Calculated properties

Within harmonic transition-state theory on rev-vdW-DF2, Br–Si bond cleavage in adsorbed SiBr on Mo(321), leaving Br* and Si* (remark: this method missed its lab check on barriers; the saddle is mainly another motion than the bond's breaking) is found to have a log10 of the forward rate constant in s⁻¹ at 200 °C of 10.2, a log10 of the forward rate constant in s⁻¹ at 300 °C of 10.5, a log10 of the forward rate constant in s⁻¹ at 400 °C of 10.8 and a log10 kb (s⁻¹ per site, unit coverages) at 300 °C of -8.4. Within harmonic transition-state theory on optB88-vdW//rev-vdW-DF2, the reaction CHCHCHCCH* → CHCHCH* + CHC* on Si-terminated MnP-type RhSi(011) (axes b < a < c) (remark: the same calculation in rev-vdW-DF2 missed its lab check on barriers) is found to have a log10 of the forward rate constant in s⁻¹ at 200 °C of -0.3, a log10 of the forward rate constant in s⁻¹ at 300 °C of 2.1, a log10 of the forward rate constant in s⁻¹ at 400 °C of 3.8 and a log10 kb (s⁻¹ per site, unit coverages) at 300 °C of 3.3. Al(CH2CHCH2)(C2H5)2* → Al(C2H5)2* + CH2CHCH2* on Al/Rh-terminated RhAl(110) was studied in harmonic transition-state theory on RPBE//rev-vdW-DF2, where its log10 of the forward rate constant in s⁻¹ at 200 °C equals 10.5, its log10 of the forward rate constant in s⁻¹ at 300 °C equals 11.0, its log10 of the forward rate constant in s⁻¹ at 400 °C equals 11.3, its log10 kb (s⁻¹ per site, unit coverages) at 300 °C equals 5.3 and its log10 of the reaction probability per gas-surface collision at 300 °C equals -4.2. the decomposition of surface-bound CHICO to surface-bound CICO and hydrogen adatom on Ru(0001) was studied in harmonic transition-state theory on r2SCAN+rVV10//rev-vdW-DF2 (remark: the same calculation in rev-vdW-DF2 missed its lab check on barriers; probably too high; only an estimate, as no saddle converged; further bonds break past the saddle), where its log10 of the forward rate constant in s⁻¹ at 200 °C equals -23.6, its log10 of the forward rate constant in s⁻¹ at 300 °C equals -16.9, its log10 of the forward rate constant in s⁻¹ at 400 °C equals -12.1 and its log10 of the reaction probability per gas-surface collision at 300 °C equals -3.3. Within harmonic transition-state theory on rev-vdW-DF2, the decomposition of adsorbed Mo(NH2)Cl4 to adsorbed MoCl4 and NH2 over the Mo/N-terminated (001) surface of β-Mo2N (remark: this method missed its lab check on barriers) is found to have a log10 of the forward rate constant in s⁻¹ at 200 °C of 4.1, a log10 of the forward rate constant in s⁻¹ at 300 °C of 5.7, a log10 of the forward rate constant in s⁻¹ at 400 °C of 6.8 and a log10 kb (s⁻¹ per site, unit coverages) at 300 °C of 3.4. *CCCC(CF2)O → *CCCC(CF)O + *F on theta-CuAl2(001) (Al-terminated) was studied in harmonic transition-state theory on rev-vdW-DF2 (remark: this method missed its lab check on barriers), where its log10 of the forward rate constant in s⁻¹ at 200 °C equals 8.8, its log10 of the forward rate constant in s⁻¹ at 300 °C equals 9.5 and its log10 of the forward rate constant in s⁻¹ at 400 °C equals 10.0. Within harmonic transition-state theory on r2SCAN+rVV10//rev-vdW-DF2, the reaction SiCl* + H* → HCl* + Si* on Si-terminated tetragonal MoSi2(112) precovered with 7.3 Si per nm² (1.24 nm² cell) (remark: the same calculation in rev-vdW-DF2 missed its lab check on clean surfaces' barriers; the surface itself rearranges; the layer rearranges into a lower form than its reference; the barrier may be too high, as the path starts above the reactants' lowest state; the search may have missed a lower arrangement of the layer) is found to have a log10 of the forward rate constant in site⁻¹ s⁻¹ at 200 °C and unit coverages of -9.9, a log10 of the forward rate constant in site⁻¹ s⁻¹ at 300 °C and unit coverages of -5.8, a log10 of the forward rate constant in site⁻¹ s⁻¹ at 400 °C and unit coverages of -2.9 and a log10 kb (s⁻¹ per site, unit coverages) at 300 °C of 7.2. Within harmonic transition-state theory on r2SCAN+rVV10//rev-vdW-DF2, the surface reaction CH2CHCCH* + O* ⟶ CHCHCCH* + OH* on the Rh(211) slab (remark: the same calculation in rev-vdW-DF2 missed its lab check on barriers; the slab's lower magnetic state isn't used) is found to have a log10 of the forward rate constant in site⁻¹ s⁻¹ at 200 °C and unit coverages of 0.7, a log10 of the forward rate constant in site⁻¹ s⁻¹ at 300 °C and unit coverages of 2.9, a log10 of the forward rate constant in site⁻¹ s⁻¹ at 400 °C and unit coverages of 4.4 and a log10 kb (s⁻¹ per site, unit coverages) at 300 °C of 0.0. the reaction Al(N(CH3)2)(iPr-amd)* → Al(N(CH3)2)* + iPr-amd* on Al/Ni-terminated NiAl(110) (iPr-amd: N,N'-diisopropylacetamidinate) was studied in harmonic transition-state theory on RPBE//rev-vdW-DF2 (remark: the saddle has no imaginary mode on a rigid slab; DFT didn't follow the whole path), where its log10 of the forward rate constant in s⁻¹ at 200 °C equals -3.8, its log10 of the forward rate constant in s⁻¹ at 300 °C equals -0.7, its log10 of the forward rate constant in s⁻¹ at 400 °C equals 1.4 and its log10 kb (s⁻¹ per site, unit coverages) at 300 °C equals 6.3. Within harmonic transition-state theory on optB88-vdW//rev-vdW-DF2, the surface reaction CHCHCCHCH(ads) → CHCHCCHC(ads) + H(ads) on C49-TiSi2(021) with Si termination (lattice parameters a < c < b) (remark: the same calculation in rev-vdW-DF2 missed its lab check on barriers) is found to have a log10 of the forward rate constant in s⁻¹ at 200 °C of 6.5, a log10 of the forward rate constant in s⁻¹ at 300 °C of 7.7, a log10 of the forward rate constant in s⁻¹ at 400 °C of 8.6 and a log10 kb (s⁻¹ per site, unit coverages) at 300 °C of 9.1. Within harmonic transition-state theory on optB88-vdW//rev-vdW-DF2, cyclo[CH(SiI)CHCHCHCH]* + * → cyclo[CH(Si)CHCHCHCH]* + I* on CoSi(100) (Co/Si-terminated) (remark: the same calculation in rev-vdW-DF2 missed its lab check on barriers) is found to have a log10 of the forward rate constant in s⁻¹ at 200 °C of 6.0, a log10 of the forward rate constant in s⁻¹ at 300 °C of 7.4, a log10 of the forward rate constant in s⁻¹ at 400 °C of 8.3 and a log10 kb (s⁻¹ per site, unit coverages) at 300 °C of 9.4. the reaction TaCl5* + AlH3* → AlH3Cl* + TaCl4* on the Al-terminated Al3Ta(110) surface was studied in harmonic transition-state theory on r2SCAN+rVV10//rev-vdW-DF2 (remark: the same calculation in rev-vdW-DF2 missed its lab check on barriers), where its log10 of the forward rate constant in site⁻¹ s⁻¹ at 200 °C and unit coverages equals 6.0, its log10 of the forward rate constant in site⁻¹ s⁻¹ at 300 °C and unit coverages equals 7.2 and its log10 of the forward rate constant in site⁻¹ s⁻¹ at 400 °C and unit coverages equals 8.0. Within harmonic transition-state theory on rev-vdW-DF2, the decomposition of surface-bound AlHCl to surface-bound AlCl and hydrogen adatom on W(110) (remark: this method missed its lab check on barriers; no saddle, as the path falls straight to the products) is found to have a log10 of the forward rate constant in s⁻¹ at 200 °C of 12.4, a log10 of the forward rate constant in s⁻¹ at 300 °C of 12.4, a log10 of the forward rate constant in s⁻¹ at 400 °C of 12.4 and a log10 kb (s⁻¹ per site, unit coverages) at 300 °C of 11.0. splitting of chemisorbed AlH2F into adsorbed AlHF and a hydrogen adatom on Al-terminated Al3Ti(110) was studied in harmonic transition-state theory on optB88-vdW//rev-vdW-DF2 (remark: the same calculation in rev-vdW-DF2 missed its lab check on barriers), where its log10 of the forward rate constant in s⁻¹ at 200 °C equals 9.5, its log10 of the forward rate constant in s⁻¹ at 300 °C equals 10.2, its log10 of the forward rate constant in s⁻¹ at 400 °C equals 10.7, its log10 kb (s⁻¹ per site, unit coverages) at 300 °C equals 10.5 and its log10 of the reaction probability per gas-surface collision at 300 °C equals 0.0. the reaction Ti(CH3CH(CH3)O)4(NH)* → Ti(CH3CH(CH3)OH)(CH3CH(CH3)O)3N* on N/Ti-terminated TiN(100) was studied in harmonic transition-state theory on optB88-vdW//rev-vdW-DF2 (remark: the same calculation in rev-vdW-DF2 missed its lab check on barriers), where its log10 of the forward rate constant in s⁻¹ at 200 °C equals -1.9, its log10 of the forward rate constant in s⁻¹ at 300 °C equals 0.6, its log10 of the forward rate constant in s⁻¹ at 400 °C equals 2.4 and its log10(k_−1/s⁻¹), reverse step, T = 300 °C equals 11.9. Within harmonic transition-state theory on RPBE//rev-vdW-DF2, the reaction CoCl* + H* → Co* + HCl* on Si-terminated CoSi2(111) precovered with 8.1 Cl per nm² (1.12 nm² cell) (remark: the layer rearranges into a higher form than its reference, and a lower one may exist; the surface itself rearranges; only an estimate, as no saddle converged; may be too fast, as any rise to the separated fragments isn't counted) is found to have a log10 of the forward rate constant in site⁻¹ s⁻¹ at 200 °C and unit coverages of 3.7, a log10 of the forward rate constant in site⁻¹ s⁻¹ at 300 °C and unit coverages of 5.4 and a log10 of the forward rate constant in site⁻¹ s⁻¹ at 400 °C and unit coverages of 6.6. splitting of chemisorbed SiCl3F into adsorbed SiCl3 and a fluorine adatom on Si-terminated NiSi2(111) was studied in harmonic transition-state theory on r2SCAN+rVV10//rev-vdW-DF2 (remark: the same calculation in rev-vdW-DF2 missed its lab check on barriers; only an estimate, as no saddle converged), where its log10 of the forward rate constant in s⁻¹ at 200 °C equals 2.7, its log10 of the forward rate constant in s⁻¹ at 300 °C equals 4.4, its log10 of the forward rate constant in s⁻¹ at 400 °C equals 5.5, its log10 kb (s⁻¹ per site, unit coverages) at 300 °C equals -3.4 and its log10 of the reaction probability per gas-surface collision at 300 °C equals -8.5. Within harmonic transition-state theory on rev-vdW-DF2, the decomposition of surface-bound CH3N(CH3)CH2C(CH3)(O)O to surface-bound CH3N(CH2)CH2C(CH3)(O)O and hydrogen adatom on Cu(111) (remark: this method missed its lab check on barriers) is found to have a log10 of the forward rate constant in s⁻¹ at 200 °C of 5.7, a log10 of the forward rate constant in s⁻¹ at 300 °C of 7.1, a log10 of the forward rate constant in s⁻¹ at 400 °C of 8.1 and a log10 kb (s⁻¹ per site, unit coverages) at 300 °C of 10.9. the reaction Ni(CH2CHCH2)(CH2CCH2)* → Ni(CH2CHCH2)* + CH2CCH2* on Ni-terminated δ-Ni2Si(100) (axes b < a < c) was studied in harmonic transition-state theory on optB88-vdW//rev-vdW-DF2 (remark: the same calculation in rev-vdW-DF2 missed its lab check on barriers), where its log10 of the forward rate constant in s⁻¹ at 200 °C equals 7.3, its log10 of the forward rate constant in s⁻¹ at 300 °C equals 8.3, its log10 of the forward rate constant in s⁻¹ at 400 °C equals 8.9 and its log10 kb (s⁻¹ per site, unit coverages) at 300 °C equals 9.0. Within harmonic transition-state theory on optB88-vdW//rev-vdW-DF2, the dissociation of adsorbed ScCl3 into adsorbed ScCl2 and Cl on Al/Sc-terminated Al3Sc(111) with 16.4 preadsorbed Al atoms per nm² (1.16 nm² cell) (remark: the same calculation in rev-vdW-DF2 missed its lab check on clean surfaces' barriers; the surface itself rearranges; the barrier may be too high, as the path starts above the reactants' lowest state; the layer rearranges into a lower form than its reference; may be too fast, as any rise to the separated fragments isn't counted) is found to have a log10 of the forward rate constant in s⁻¹ at 200 °C of 0.7, a log10 of the forward rate constant in s⁻¹ at 300 °C of 2.9 and a log10 of the forward rate constant in s⁻¹ at 400 °C of 4.4. the reaction SiH3OC(CH3)(CHC(CH3)(O))* → SiH2OC(CH3)(CHC(CH3)(O))* + H* on Ir(111) was studied in harmonic transition-state theory on RPBE//rev-vdW-DF2 (remark: a lower, chelated state may have been missed; the barrier may be far too high, as the path may not begin at the reactant's lowest pose; it probably has a faster way to split; no saddle was found on the path; further bonds break past the saddle; the reactant is unbound in this method, so this means little), where its log10 of the forward rate constant in s⁻¹ at 200 °C equals 13.0, its log10 of the forward rate constant in s⁻¹ at 300 °C equals 13.1 and its log10 of the forward rate constant in s⁻¹ at 400 °C equals 13.1. Within harmonic transition-state theory on RPBE//rev-vdW-DF2, the reaction Zr(CH3NCH2)(N(CH3)2)3* → Zr(N(CH3)2)3* + CH3NCH2* on Si-terminated ZrSi2(021) (axes c < a < b) is found to have a log10 of the forward rate constant in s⁻¹ at 200 °C of 1.5, a log10 of the forward rate constant in s⁻¹ at 300 °C of 3.6, a log10 of the forward rate constant in s⁻¹ at 400 °C of 5.2 and a log10 kb (s⁻¹ per site, unit coverages) at 300 °C of 2.7. the reaction Ta((CH3)3CN)(N(CH3)2)3(NH)* → Ta((CH3)3CN)(HN(CH3)2)(N(CH3)2)2N* on N-terminated ε-TaN(10-11) was studied in harmonic transition-state theory on r2SCAN+rVV10//rev-vdW-DF2 (remark: the same calculation in rev-vdW-DF2 missed its lab check on barriers), where its log10 of the forward rate constant in s⁻¹ at 200 °C equals -0.3, its log10 of the forward rate constant in s⁻¹ at 300 °C equals 1.9, its log10 of the forward rate constant in s⁻¹ at 400 °C equals 3.5 and its log10(k_−1/s⁻¹), reverse step, T = 300 °C equals 3.8. Within harmonic transition-state theory on rev-vdW-DF2, the loss of one H atom from adsorbed CH3CCHCCH2 to the Al/Co-terminated CoAl(110) surface, leaving CH3CCHCCH* and H* (remark: this method missed its lab check on barriers) is found to have a log10 of the forward rate constant in s⁻¹ at 200 °C of 12.2, a log10 of the forward rate constant in s⁻¹ at 300 °C of 12.4, a log10 of the forward rate constant in s⁻¹ at 400 °C of 12.5 and a log10 kb (s⁻¹ per site, unit coverages) at 300 °C of 5.2. the reaction W(cyclo[CCHCHCHCHCH])* → W* + cyclo[CCHCHCHCHCH]* on Si-terminated tetragonal WSi2(112) was studied in harmonic transition-state theory on r2SCAN+rVV10//rev-vdW-DF2 (remark: the same calculation in rev-vdW-DF2 missed its lab check on barriers; only an estimate, as no saddle converged), where its log10 of the forward rate constant in s⁻¹ at 200 °C equals -9.2, its log10 of the forward rate constant in s⁻¹ at 300 °C equals -5.2, its log10 of the forward rate constant in s⁻¹ at 400 °C equals -2.3 and its log10 kb (s⁻¹ per site, unit coverages) at 300 °C equals 10.3. the reaction cyclo[CH(SiCl2)CHCHCHCH]* → cyclo[CH(SiCl)CHCHCHCH]* + Cl* on Ni/Si-terminated NiSi(010) (axes b < a < c) was studied in harmonic transition-state theory on optB88-vdW//rev-vdW-DF2 (remark: the same calculation in rev-vdW-DF2 missed its lab check on barriers; the saddle has no imaginary mode on a rigid slab), where its log10 of the forward rate constant in s⁻¹ at 200 °C equals 8.8, its log10 of the forward rate constant in s⁻¹ at 300 °C equals 9.4, its log10 of the forward rate constant in s⁻¹ at 400 °C equals 9.9 and its log10 kb (s⁻¹ per site, unit coverages) at 300 °C equals 7.5. Within harmonic transition-state theory on optB88-vdW//rev-vdW-DF2, Pt(CH3)* -> Pt(CH2)* + H* on PtSi(011) with Si termination, in the b < a < c setting (remark: the same calculation in rev-vdW-DF2 missed its lab check on barriers; the barrier may be too low, as DFT didn't follow the whole path) is found to have a log10 of the forward rate constant in s⁻¹ at 200 °C of 3.7, a log10 of the forward rate constant in s⁻¹ at 300 °C of 5.2, a log10 of the forward rate constant in s⁻¹ at 400 °C of 6.2 and a log10 kb (s⁻¹ per site, unit coverages) at 300 °C of 6.4. Within harmonic transition-state theory on RPBE//rev-vdW-DF2, the surface reaction SiClOC(CH3)(CHC(CH3)(O))(ads) → acac(ads) + SiCl(ads) on CsCl-type RuSi(110) with Ru/Si termination (acac: acetylacetonate) (remark: no saddle was found on the path) is found to have a log10 of the forward rate constant in s⁻¹ at 200 °C of 6.2, a log10 of the forward rate constant in s⁻¹ at 300 °C of 7.6, a log10 of the forward rate constant in s⁻¹ at 400 °C of 8.6 and a log10 kb (s⁻¹ per site, unit coverages) at 300 °C of 8.9.